DFT results

| Formula | Symmetry | System | Theory | Remark | CBM effective mass [m₀] | measured |
|---|---|---|---|---|---|---|
| ordered Sc$_{0.5}$Al$_{0.5}$N | R$\bar{3}$m | uniaxial strain ε = +3% along [11$\bar{2}$0] | r2SCAN | doubtful | 0.40 | - |
| WMoS$_3$Se | Cm | (100) in-plane biaxial strain of +1.5% | PBE+D3(BJ) | - | 0.53 | - |
| MgSc$_2$O$_4$ | I4/mmm | - | PBE | - | 0.83 | - |
| low quartz (silica) | - | +2.4% biaxial strain in (0001), no Poisson relaxation | PBE | - | 0.51 | SiO2 (amorphous): electron mass = 0.5 m_e (film, tunnelling effective mass, thermally grown thin oxide, Fowler-Nordheim tunnelling) |
| ScInGa$_2$O$_6$ | Cm | (001) in-plane biaxial strain of +2% | LDA | - | 0.24 | - |
| WMo3Te8 | Imm2 | +1.5% uniaxial strain along [001], other dimensions held | rVV10 | doubtful | 0.59 | - |
| YAlN$_2$ | P4/mmm | - | PBE | - | 0.07 | - |
| 21R-silicon carbide | - | uniaxial ε_[0001] = +1.5%, ε$_⊥$ = 0 | GFN1-xTB (tight binding) | - | 0.58 | unstrained SiC (alpha, wurtzite, P63mc): electron mass = 0.6 m_e (300 K) |
| ordered ZnS$_{0.625}$Se$_{0.375}$ | P3m1 | (0001) in-plane biaxial strain of +1% | r2SCAN | - | 0.17 | - |
| cubic potassium hexachlorostannate | Fm$\bar{3}$m | - | r2SCAN | - | 0.49 | - |
| Cu2InGaO4 | C2/m | +2% uniaxial strain along [001], other dimensions held | PBEsol | - | 0.45 | - |
| ZnIn2Se4 | Ama2 | - | PBEsol | - | 0.09 | - |